{"formula": "MoWTa", "case": "(100)-oriented film, about 8 Å thick (on the ordered crystal's own axes), with Ti for the outermost Mo", "xc": "PBEsol", "work function Φ [eV]": 3.84}
{"formula": "ScAlN2", "sg": "P-3m1", "case": "Sn substituting for Sc (site 1 of 2), 1 in 12", "xc": "r2SCAN", "substitutional energy [eV]": 5.62}